Calculated properties

a mean-field microkinetic model on rev-vdW-DF2 (worse than guessing on published processes) gives thermal ALD of Rh on Rh(111) from Rh(acac)(CO)2, then Si2H6 (doses: 10 Pa for 2 s then 100 Pa for 10 s, with 5 s purges, acac: acetylacetonate) (remark: this model missed its lab check; the model has no sink for the precursor's carbon, so any that stays limits growth; saturation is unsure, as dense layers rebuild the surface; unlimited, CVD-like growth from an endless supply of gas, with solid SiC favoured) a net GPC (Rh, 300 °C) of 1.6 atoms/nm².